DFT results

| Crystal | Symmetry | Theory | Remark | Density of states within about 0.4 eV of the Fermi energy [states/eV per atom] |
|---|---|---|---|---|
| tetragonal MoMnPt₄Al₂ | P4mm, #99 | GGA-PBEsol | doubtful: the average over energy may be far from the value at the Fermi level itself, and can even change the other way | 0.793 |